Q: What does r²SCAN give for Cs3PtF5 (space group P4/mbm)?
A: The E_form is -2.45 eV atom⁻¹.

Task: estimate the PBE+U result for ilmenite MnNiO3 (space group R-3).
Answer: maximum spin magnetic moment on a single atom 3.050 Bohr magnetons
When it is measured, the ordered moment is 2.2 μB (for Mn, neutron diffraction).

Q: What does DFT-LDA give for cubic barium zirconate (remark: doubtful)?
A: The static k value is 55.1.
Experiment gives it a static permittivity of 43 (cubic perovskite).

Task: estimate the GGA-PBE result for CeRu2Si2 (space group I4/mmm).
Answer: DOS within ~0.2 eV of EF 1.089 states/eV per atom, spin polarisation in the vicinity of the Fermi level 32.68 % and maximum spin magnetic moment on a single atom 0.376 Bohr magnetons

Task: estimate the GGA-PBE result for HfZrN2 (space group P4mm) (-2% biaxial strain in the (001) plane).
Answer: DOS within ~0.4 eV of EF 0.286 states/eV per atom

Task: estimate the r²SCAN result for Ag7Mg (space group P-6m2).
Answer: E_form -0.06 eV atom⁻¹

Task: estimate the r2SCAN+rVV10 result for SnSSe (space group P-3m1) (remark: without LO-TO splitting).
Answer: highest optical phonon frequency at Γ 333 1/cm

Q: What does DFT-LDA give for Ti2IrCu (space group P4/mmm)?
A: The DOS within ~0.2 eV of EF is 0.930 states/eV per atom and the Fermi velocity averaged over the Fermi surface is 2.068 10⁵ m/s.

Task: estimate the MACE-MPA-0 (machine-learned potential) result for Ba2LaCu2BiO7 (space group Pmm2).
Answer: lowest optical phonon frequency at Γ (imaginary shown as negative) 40.86 1/cm

Q: What does GGA-PBEsol give for La2NClI2 (space group P-4m2)?
A: The electron band mass is 0.68 m0.

Q: What does PBE+D3(BJ) give for InGaSSe (space group P-6m2)?
A: The reciprocal of the direction-averaged inverse hole effective mass is 0.222 m0.

Task: estimate the GGA-PBE result for GeSi2O6 (space group C222) (+3% [010] uniaxial strain).
Answer: calculated E_gap 4.37 eV

Q: What does GGA-PBE give for In2Ga2AsP3 (space group Imm2) (0.5 GPa)?
A: The DOS within ~0.2 eV of EF is 0.364 states/eV per atom.

Q: What does GGA-PBE give for NiAuSi4 (space group P4/mmm) (at 3 GPa)?
A: The lattice constant a is 3.874 angstrom, the length of lattice vector c is 6.187 angstrom, the density ρ is 6.580 g/cm³, the mean nearest-neighbor separation is 2.406 angstrom, the shortest Au–neighbor distance in the first coordination shell is 2.599 angstrom and the maximum distance from Au to its first-shell neighbors is 2.599 angstrom.

Q: What does GGA-PBE give for In4Ga3AlN8 (space group Pm) (under biaxial strain of +1% in the (001) plane)?
A: The reciprocal of the direction-averaged inverse hole effective mass is 0.223 m0, the energy difference ΔE with respect to the unstrained lattice is 1.944 meV/atom and the mean in-plane stress (negative in compression) is 2.376 GPa.

Q: What does r²SCAN give for Na5Mn7O16 (space group P2/m)?
A: The net spin moment is 0.79 μB/atom.

Q: What does PET-OMat-S (machine-learned potential) give for ordered Ge0.8Sn0.2 (space group I-4m2)?
A: The Hill shear modulus is 33.58 GPa, the E_VRH is 82.48 GPa, the C11 is 99.45 GPa, the C12 is 16.68 GPa, the C13 is 35.32 GPa and the C33 is 81.19 GPa.

Task: estimate the GGA-PBEsol result for BaTaSbO6 (space group F-43m) (lattice parameters set to SrTaSbO6 values) (remark: without LO-TO splitting).
Answer: highest optical phonon frequency at Γ 925 1/cm

Task: estimate the SevenNet-l3i5 (machine-learned potential) result for Sn2C3Si3 (space group P3m1) (remark: doubtful: it relaxed to a cell whose proportions differ from the given one's by over 8%).
Answer: Hill shear modulus 54.75 GPa, E_VRH 140.3 GPa, C11 215.5 GPa, C12 96.19 GPa, C13 54.25 GPa and C33 150.0 GPa

Q: What does LAK give for Cd5ZnSSe5 (space group Cm)?
A: The calculated minimum direct band gap is 1.498 eV.

Task: estimate the r2SCAN+D3(BJ) result for SnO2 (space group P6222) (remark: without LO-TO splitting).
Answer: highest optical phonon frequency at Γ 927 1/cm
Experimentally, SnO2 (rutile, P42/mnm) has a highest zone-centre phonon of 777 cm⁻¹ (single crystal, B2g mode).

Task: estimate the rigid-ion Morse (force field) result for Sr2CaTi2O7 (space group I4mm) (remark: without LO-TO splitting).
Answer: highest optical phonon frequency at Γ 709 1/cm

Q: What does GGA-PBE give for rock-salt TiN (space group Fm-3m)?
A: The DOS within ~0.2 eV of EF is 0.426 states/eV per atom and the Fermi velocity averaged over the Fermi surface is 6.999 10⁵ m/s.

Task: estimate the r²SCAN result for CaMg2AsBi (space group P3m1).
Answer: mean atomic volume 26.7 Å³/atom

Q: What does TPSS give for Pb3HgMgTe5 (space group R3m) (+2.4% [0001] uniaxial strain)?
A: The calculated E_gap is 0.00 eV.

Task: estimate the GGA-PBEsol result for K2Ca2Cl5Br (space group Cmmm).
Answer: lowest optical phonon frequency at Γ (imaginary shown as negative) -49.57 1/cm, mean electronic dielectric constant ε∞ 2.671 and orientationally averaged refractive index in the long-wavelength limit 1.634

Q: What does CHGNet 0.3.0 (machine-learned potential) give for CoNiO2 (space group P2/m) ((010)-plane biaxial strain: -3%, cell clamped out of plane) (remark: doubtful)?
A: The energy difference ΔE with respect to the unstrained lattice is 15.62 meV/atom and the mean in-plane stress (negative in compression) is -9.550 GPa.

Q: What does GFN1-xTB (tight binding) give for zinc-blende GaN (space group F-43m) (+2.4% biaxial strain in the (001) plane)?
A: The energy difference ΔE with respect to the unstrained lattice is 6.719 meV/atom and the mean in-plane stress (negative in compression) is 3.416 GPa.

Q: What does GGA-PBE give for LuAg2 (space group I4/mmm)?
A: The DOS within ~0.2 eV of EF is 0.360 states/eV per atom, the Fermi velocity averaged over the Fermi surface is 6.583 10⁵ m/s, the direction-averaged ωp is 4.908 eV, the ħω_p,ab is 5.019 eV, the Drude plasma frequency for light polarized along c is 4.679 eV and the direction-averaged ρλ is 16.30 10⁻¹⁶ Ω m².

Task: estimate the PW91 result for BiPTa2O4Te4 (space group Cm) (remark: doubtful: the gap is so narrow that the bands may be inverted).
Answer: electron band mass 0.27 m0

Q: What does rev-vdW-DF2 give for PbZrBr6 (space group P312)?
A: The bulk modulus K is 11 GPa.

Q: What does GGA-PBEsol give for LaBiAl2O6 (space group I-42m)?
A: The calculated minimum direct band gap is 2.499 eV.